We ran r²SCAN+rVV10 on Mg3CdSe4 in Pmn21 and found that its density is 3.91 g/cm³, its energy above competing phases is 15 meV/atom and its cohesive energy is 3.47 eV/atom.